CsNa2As (R-3m) was studied in PET-OMat-S (machine-learned potential), where its V/N equals 36.0 A^3/atom.
Within HSE06, Mn2Al (I4/mmm) is found to have a θ_D from elastic constants of 675.8 K.